First-principles data

Compound & Case & Method & Remark & Result \\
\hline
Si(001) surface with a 2×1 surface unit cell and H termination & reaction H* + H* → H2(g) (recombinative desorption) with one atom from each of two neighbouring top atoms that aren't dimerised (GeH-H and GeH-H), A = 2.36 nm² per surface cell & RPBE//r2SCAN+rVV10 & r2SCAN+rVV10 missed its lab check on barriers; a lower path may exist & activation energy barrier (E$_{a}$) 1.96 eV; E$_{b}$,rev referenced to the adsorbed products 2.34 eV \\
α-cristobalite SiO$_{2}$(101) surface with a single-silanol density of 4.9 nm⁻² & reaction O-MoCl4* + H2O + H2O → O-MoCl3(OH)* + HCl + H2O (co-reactant's ligand exchange; following O-H* + MoCl5 → O-MoCl4* + HCl; the grafted Mo is bonded to one O of the surface), A = 1.63 nm² per surface cell & HSE06-D3(BJ)//r2SCAN+rVV10 & r2SCAN+rVV10 missed its lab check on barriers; the saddle may be that of another motion & barrier height with respect to an intermediate 0.93 eV; apparent activation energy (TS relative to the separated reactants) -0.58 eV; E$_{a}$,rev (from an intermediate) 0.53 eV; E$_{a}$,overall incl. desorption (largest energy increase from any state to a later one) 1.66 eV \\